In3AsP2 (Cmc21) was studied in GGA-PBEsol, where its E_form equals -0.19 eV per atom.
Ge5S4Se4Sn3 (No. 6) was studied in rev-vdW-DF2, where its E_form equals -0.39 eV per atom.